Calculated properties

With HSE06, we obtain for N on O's site in amorphous In-Ga oxide (In:Ga = 1:1) (at an O site originally bonded to Ga at 1.82 Å, In at 2.03 Å, Ga at 2.11 Å) (remark: a learned potential made the glass; not checked against measurements, and a related check on crystals missed; a single hole may be bound too weakly; one site in one model; includes a lasting rearrangement of the glass) a transition level below conduction band (+1/0) of 0.50 eV, a transition level below conduction band (0/-1) of 0.99 eV, a transition level above valence band (+1/0) of 2.27 eV and a transition level above valence band (0/-1) of 1.78 eV.
Calculations on ReZrSi (P-62m, hexagonal) (r2SCAN structure) with r²SCAN + spin-orbit coupling + Boltzmann transport with a constant mean free path (remark: the same calculation in r2SCAN missed its lab check; so anisotropic that a polycrystal's value can lie far from the mean) yield an ordinary weak-field Hall coefficient at 295 K (negative if electron-like) (field along a) of 14.4 ×10⁻¹⁰ m³/C, an ordinary weak-field Hall coefficient at 295 K (negative if electron-like) (field along c) of 15.9 ×10⁻¹⁰ m³/C and an ordinary weak-field Hall coefficient at 295 K (negative if electron-like) (averaged over directions) of 14.9 ×10⁻¹⁰ m³/C.
Calculations on the decomposition of the MoF adsorbate to Mo and F adatoms on molybdenum (110) with r²SCAN+rVV10//rev-vdW-DF2 (remark: the same calculation in rev-vdW-DF2 missed its lab check) yield an activation barrier from the adsorbed reactant of 0.62 eV.
Calculations on an isolated neutral B–Mn atom pair (lowest electronic state found, relative to the separate atoms) with scalar-relativistic LDA (remark: not checked against measurements) yield an interaction energy (0.1 Å apart) of 9051.3 eV, an interaction energy (0.125 Å apart) of 6333.8 eV, an interaction energy (0.15 Å apart) of 4645.0 eV, an interaction energy (0.2 Å apart) of 2696.6 eV, an interaction energy (0.25 Å apart) of 1668.1 eV and an interaction energy (0.3 Å apart) of 1087.8 eV.
Calculations on the reaction Ta((CH3)3CN)(N(CH3)2)3* → Ta(CH3C(CH2)(CH3)N)(N(CH3)2)3* + H* on Al-terminated Al3Ta(110) with RPBE//rev-vdW-DF2 (remark: this method puts whole depositions too far uphill) yield a reaction energy (each species adsorbed separately) of 0.24 eV.
With HISS, we obtain for H at an interstitial site in amorphous In-Ga-Zn oxide (In:Ga:Zn = 3:1:2 at. ratio) (mean over samples, Fermi level at the conduction band minimum, against ½H2) (remark: a learned potential made the glass; the activation energy is too high, to judge by measurements) a lowest formation energy plus long-range migration barrier (charge +1) of 0.37 eV.
Calculations on the reaction HfCpCl3 → Hf(C5H5)Cl2* + Cl* (HfCpCl3 = trichloro(cyclopentadienyl)hafnium) at a full inhibitor layer of bis(dimethylamino)dimethylsilane (bound by SiMe2(NMe2)2 → SiC4H12N* + C2H6N*; 1.3 per nm²) on clean W(110) (1.48 nm² cell) with r²SCAN+rVV10 yield a reacting Hf-Cl distance at the transition state of 3.22 Å and a reacting Cl-W distance at the transition state of 2.72 Å.
Calculations on the gas-phase dissociative electron attachment e⁻ + SH(OMe) → SH + OCH3⁻ with ωB97M-V//ωB97X-D3(BJ) (remark: not checked against measurements) yield a thermochemical threshold energy at 0 K of 1.07 eV.
With harmonic transition-state theory on rev-vdW-DF2, we obtain for CH₂C(N)CH₂O* + O* → CH₂C(N)CHO* + OH* on Cu(111) (remark: this method missed its lab check on barriers) a log10 of the forward rate constant in s⁻¹ (200 °C, per site at unit coverages) of 3.7, a log10 of the forward rate constant in s⁻¹ (300 °C, per site at unit coverages) of 5.3, a log10 of the forward rate constant in s⁻¹ (400 °C, per site at unit coverages) of 6.4 and a log10 of the backward rate constant in s⁻¹ (300 °C, per site at unit coverages) of -0.7.
Calculations on interstitial N in alpha-quartz SiO2 (P3221) (in its lowest form at each charge) with HSE06 (remark: not checked against measurements) yield a lowest principal value of the elastic dipole (positive if it expands the crystal) (charge +1, Fermi level at the valence band top) of -0.1 eV, a middle principal value of the elastic dipole (positive if it expands the crystal) (charge +1, Fermi level at the valence band top) of 2.0 eV and a highest principal value of the elastic dipole (positive if it expands the crystal) (charge +1, Fermi level at the valence band top) of 3.2 eV.
Calculations on interstitial Li in zinc-blende InP (F-43m) with DD-RSH-CAM + a hydrogenic model with r²SCAN's band mass (remark: a lower state may be missing; this method missed its lab check) yield a transition level above valence band (+1/0) of 1.45 eV and a transition level below conduction band (+1/0) of 0.00 eV.
Calculations on O at an interstitial site in amorphous In-Ga-Zn oxide (In:Ga:Zn = 4:1:1 at. ratio) (at a site where it rests at charge 0 as a peroxide ion, with O bonded to In at 2.21 Å, In at 2.24 Å, and O bonded to In at 2.16 Å, In at 2.19 Å, In at 2.36 Å, Fermi level at the conduction band minimum, against ½O2) with HSE06 (relaxed in HSE06) (remark: a learned potential made the glass; not checked against measurements, and a related check on crystals missed; one site in one model) yield a formation energy (charge 0) of 0.81 eV and a formation energy (charge -2) of -0.55 eV.
Calculations on the vapor-phase elimination of atomic H from CdH₂ to give CdH with PBE0-D3(BJ)//ωB97X-D3(BJ) (remark: not checked against measurements) yield a bond dissociation energy at 0 K of 2.92 eV.
With rev-vdW-DF2, we obtain for the Si-terminated NiSi₂(111) slab with one Cl atom substituted for Si in its uppermost atomic plane (Cl relaxes off the site) (remark: metastable, as the impurity lies lower away from the site) a height of Cl above the clean surface's top atoms of 0.88 Å, a displacement of Cl from the lattice site of 1.06 Å, a distance from Cl to the nearest Ni of 2.46 Å, a distance from Cl to the nearest Si of 2.90 Å, a Bader charge of Cl of -0.51 e and a largest displacement of a host atom of 0.16 Å.
With r²SCAN+rVV10, we obtain for the etch step (*NH)2(*O)SiF + HF(g) + H2O(g) → (*NH)(*O)SiF2 + *NH2 + H2O(g) (HF breaking the Si-N back bond, with H2O as the proton's relay) on amorphous Si₂N₂O surface with 1.7 NH₂/nm², 3.4 OH/nm² and 3.4 NH/nm² (at the Si that starts bonded to F at 1.59, O at 1.64, N at 1.69 and N at 1.71 Å, whose 1.71 Å bond breaks, 1.18 nm² cell) (remark: its edge-sharing tetrahedra may be unusually reactive; one patch of a glass that a learned potential made; one site of one small amorphous model; the surface is metastable, as it has a lower form) a length of the new Si-F bond in the product of 1.58 Å and a length of the new N-H bond in the product of 1.01 Å.
Calculations on the reaction Ta(NH)I* → Ta(NH)* + I* on N-terminated ε-TaN(10-11) with harmonic transition-state theory on optB88-vdW//rev-vdW-DF2 (remark: the same calculation in rev-vdW-DF2 missed its lab check on barriers) yield a log10 of the forward rate constant in s⁻¹ (200 °C) of 10.0, a log10 of the forward rate constant in s⁻¹ (300 °C) of 10.4, a log10 of the forward rate constant in s⁻¹ (400 °C) of 10.7 and a log10 of the backward rate constant in s⁻¹ (300 °C, per site at unit coverages) of 10.5.